crystal & space group & functional & result \\
\hline
MnPdF6 & R-3 & r²SCAN+U & ab-plane effective electron mass 8.0 m_0; electron effective mass along c 5.9 m_0 \\
Cl$_{8}$Fe$_{2}$Os & P$\bar{1}$ & r²SCAN+U+rVV10 & electron effective mass m* along a direction tilted 6° from the reciprocal axis a* 9.5 m_0 \\
KF5 & P-1 & DFT-r2SCAN & m$_{e}$* at 22° from [11$\bar{1}$] 1.4 m_0; electron effective mass m$_{e}$* (9° off the b-axis) 20 m_0 \\
FeMo$_{2}$O$_{10}$ & P$\bar{1}$ & r²SCAN+rVV10 & m$_{e}$* at 7° from [101] 12 m_0; m$_{e}$* at 11° from [10$\bar{1}$] 14 m_0 \\